Computed values

Ta2NiSe6 (#12) was studied in r2SCAN+rVV10, where its shortest Ni–Se bond length equals 2.31 Å and its shortest Ta–Se bond length equals 2.59 Å.
BaRh2P4 (#139) was studied in r²SCAN, where its NN P–P separation equals 2.24 Å, its shortest Rh–P bond length equals 2.31 Å and its shortest Ba–P bond length equals 3.28 Å.